DFT results

r2SCAN+rVV10 gives KNa2CuO2 (potassium sodium copper oxide) (space group I4/mmm) a volume of 15.9 Å³ per atom. DFT-r2SCAN predicts that Pd9B (palladium boride) (space group P-1) has a volume of 14.3 Å³ per atom. r2SCAN predicts that Au on MgS-capped InP(110) (cap thickness: 2 atomic layers) has an electron barrier of 1.05 eV. DFT-r2SCAN predicts that intermetallic Lu2MgNiCd (space group Cmcm) (remark: the magnetic order is undecided) has a largest atomic moment of 0.27 μB, a magnetisation of 0.00 T, a size of the spin polarisation at Fermi level of 0.0 % and a lead of parallel spins over the best other order of -1 meV per magnetic atom.